[r²SCAN + Kubo-Greenwood on PBEsol geometries] ditungsten nitride in I41/amd, #141, randomly distributed N vacancies, 12.0 defects per 100 lattice sites, i.e. 36% of the N sublattice, static lattice, directionally averaged (remark: not checked against measurements): residual electrical resistivity = 93.4 μΩ-cm, ratio of residual resistivity ρ_0 to defect content = 7.8 μΩ cm per % of sites